Calculated properties

DFT (r2SCAN) gives a neutral Ti-on-Au antisite in Ti3AuN2 (P63/mmc) (48-atom cell) a DOS near EF (about ±0.4 eV) of 0.560 states/eV per atom.
TPSS gives a neutral In interstitial in Mg9In2Sn (P4/mmm) (24-atom simulation cell, with respect to the elemental phases) (remark: doubtful: it includes the strain energy of another functional's geometry) a defect formation energy of 2.58 eV.
DFT-PBEsol predicts that a neutral Te antisite on the Cu site (site 1 of 3) in Cu6TaVTe8 (P-4m2) (32-atom simulation cell, with respect to the elemental phases) has a defect formation energy of 2.60 eV.
r2SCAN+D4 gives a neutral Se vacancy (site 2 of 3) in Mg2Zn4Se3Te3 (Cm) (36-atom cell, from the pure elements) a defect formation energy of 3.98 eV.
PET-OMat-S (machine-learned potential) gives Ga4Al2PAs5 (R3) an elastic stiffness c44 of 34.02 GPa, an isotropic Poisson ratio (VRH) of 0.236, a Vickers hardness (empirical model) of 6.091 GPa, a longitudinal sound velocity vl (polycrystalline) of 5.152 km s⁻¹, an isotropic aggregate VS of 3.027 km s⁻¹ and a Debye temperature (elastic) of 350.2 K.
r2SCAN+D3(BJ) gives a neutral vacancy on the Pd sublattice (next to 4 Nb and 8 Pd) in NbPd6Cu (P4/mmm) (32-atom simulation cell, with respect to the elemental phases) a defect formation energy of 1.85 eV.
DFT-PBEsol predicts that InGa4N2As3(11-20) (R3m) (5.6 Å thick layer) (remark: doubtful: the cell's symmetry or starting geometry may have kept it from a lower structure) has a VBM depth below vacuum of 4.96 eV.
BEEF-vdW gives Au2CuIn(100) (I4/mmm) (8.3 Å thick layer) a work function Φ of 4.53 eV.